Computed values

Within WC, a (100) slab of Au-Cu-Zn compound Au4Cu5Zn (approximately 13 Å thick, indexed in the ordered unit cell, with Pt on the outermost Au sites) is found to have an electron work function of 4.97 eV.
Within r2SCAN, the (10-11) surface plane of aluminum diboride in P6/mmm, #191 (6.1 Å slab) is found to have an electron work function of 4.55 eV.